Simulation summary

r2SCAN+rVV10 run on TlPdNpTe₃ in #11 finished: partial DOS of Tl 6s states at E_F per eV and Tl atom = 0.041, partial DOS of Tl 6p states at E_F per eV and Tl atom = 0.049, partial DOS of Pd 4d states at E_F per eV and Pd atom = 0.55, partial DOS of Np 6d states at E_F per eV and Np atom = 0.17, partial DOS of Np 5f states at E_F per eV and Np atom = 0.41, partial DOS of Te 5s states at E_F per eV and Te atom = 0.007
r2SCAN run on Nb6Co16Si7 in Fm-3m finished: partial DOS of Nb 4d states at E_F per eV and Nb atom = 0.72, partial DOS of Co 3d states at E_F per eV and Co atom = 0.68, partial DOS of Si 3p states at E_F per eV and Si atom = 0.18
r2SCAN run on Mg₂Co₁₂As₇ in #174 finished: partial DOS of Co 3d states at E_F per eV and Co atom = 0.31, partial DOS of As 4s states at E_F per eV and As atom = 0.017, partial DOS of As 4p states at E_F per eV and As atom = 0.11
r2SCAN run on Cu₃As in #220 finished: partial DOS of Cu 3d states at E_F per eV and Cu atom = 0.096, partial DOS of As 4s states at E_F per eV and As atom = 0.019, partial DOS of As 4p states at E_F per eV and As atom = 0.34
r2SCAN run on YMg₅Ag₆ in #10 finished: partial DOS of Y 4d states at E_F per eV and Y atom = 1.21, partial DOS of Ag 4d states at E_F per eV and Ag atom = 0.036
r2SCAN run on HfTaCN in #160 finished: partial DOS of Hf 5d states at E_F per eV and Hf atom = 0.27, partial DOS of Ta 5d states at E_F per eV and Ta atom = 0.61, partial DOS of C 2p states at E_F per eV and C atom = 0.095, partial DOS of N 2p states at E_F per eV and N atom = 0.13
r2SCAN run on Sr₃AuSn₃ in #12 finished: partial DOS of Sr 4d states at E_F per eV and Sr atom = 0.23, partial DOS of Au 5d states at E_F per eV and Au atom = 0.084, partial DOS of Sn 5s states at E_F per eV and Sn atom = 0.015, partial DOS of Sn 5p states at E_F per eV and Sn atom = 0.33
r2SCAN run on Ca₂PdAl₇ in #115 finished: partial DOS of Ca 3d states at E_F per eV and Ca atom = 0.31, partial DOS of Pd 4d states at E_F per eV and Pd atom = 0.22, partial DOS of Al 3p states at E_F per eV and Al atom = 0.26
r2SCAN+rVV10 run on K₃PaPu₂S₆ in #12 finished: partial DOS of Pa 6d states at E_F per eV and Pa atom = 0.30, partial DOS of Pa 5f states at E_F per eV and Pa atom = 0.73, partial DOS of Pu 6d states at E_F per eV and Pu atom = 0.18, partial DOS of Pu 5f states at E_F per eV and Pu atom = 2.83, partial DOS of S 3p states at E_F per eV and S atom = 0.024
r2SCAN run on MgCoSi in Pnma finished: partial DOS of Co 3d states at E_F per eV and Co atom = 0.92, partial DOS of Si 3p states at E_F per eV and Si atom = 0.42
r2SCAN run on Sc₄GeCBi in #63 finished: partial DOS of Sc 3d states at E_F per eV and Sc atom = 1.10, partial DOS of Ge 4s states at E_F per eV and Ge atom = 0.008, partial DOS of Ge 4p states at E_F per eV and Ge atom = 0.089, partial DOS of C 2p states at E_F per eV and C atom = 0.044, partial DOS of Bi 6s states at E_F per eV and Bi atom = 0.007, partial DOS of Bi 6p states at E_F per eV and Bi atom = 0.045
r2SCAN run on ScNiAs2 in I4/mmm finished: partial DOS of Sc 3d states at E_F per eV and Sc atom = 0.46, partial DOS of Ni 3d states at E_F per eV and Ni atom = 0.88, partial DOS of As 4s states at E_F per eV and As atom = 0.024, partial DOS of As 4p states at E_F per eV and As atom = 0.29